First-principles data

| Formula | Symmetry | Case | Theory | Remark | Result |
|---|---|---|---|---|---|
| PuCl$_{3}$ | P6$_{3}$/m, no. 176 | - | DFT-PBEsol | doubtful | electronic density of states near the Fermi level (within about 0.4 eV) 1.759 states/eV per atom; spin polarisation in the vicinity of the Fermi level 100 % |
| CrB-type ScSi | - | ruthenium-for-silicon substitution, 1-in-14 replacement | HISS | - | electronic density of states near the Fermi level (within about 0.4 eV) 0.419 states/eV per atom |